Calculated properties

Within r2SCAN+rVV10 shifted to the HSE06 gap, C20H17NO2 [P1] is found to have a 589 nm refractive index along an indicatrix axis inclined at 12° to a of 1.56, a n (λ = 589 nm, E at 28° to b) of 2.10 and a refractive index at 589 nm at 41° to the c axis of 2.27.
Within r2SCAN+rVV10, Ag2PbPdBr8 [P2/m] is found to have an electron occupation of the 4d subshell per silver atom of 9.8, a band center ε_4d − E_F of occupied Ag states of -2.98 eV, an electron occupation of the 6s subshell per lead atom of 2.0, a band center ε_6s − E_F of occupied Pb states of -6.82 eV, an electron occupation of the 6p subshell per lead atom of 1.4 and an electron occupation of the 4d subshell per palladium atom of 8.6.